Computed values

F adsorbed on clean Cu(111), coverage 13.7 nm⁻², surface area of 0.66 nm² per cell
functional: r²SCAN+rVV10
remark: a rebuilt layer, which a real surface needn't reach; from a provisional projection
⟨ICOHP⟩ of intact Cu–Cu back bonds, before modification, surface Cu sites taking up 1 added F: -0.85 eV
post-modification mean ICOHP of surviving Cu-Cu back bonds at surface Cu bonded to 1 added F: -0.82 eV